Calculated properties

1. Rb2PdSSe in Cm: r2SCAN meta-GGA enthalpy of formation -1.05 eV per atom
2. tetragonal AlNiPt2Co2 in No. 99: PET-OMat-S (machine-learned potential) enthalpy of formation -0.25 eV per atom
3. monoclinic AlB7N4P4 in No. 8, two-dimensional (2D) nanosheet, 1 layer thick: OFR2 (remark: doubtful: it includes the strain energy of another functional's geometry) enthalpy of formation -0.39 eV per atom
4. monoclinic Sn2TaS3Te3 in No. 8: HSE06+D3(BJ) (remark: doubtful: it includes the strain energy of another functional's geometry) enthalpy of formation -0.41 eV per atom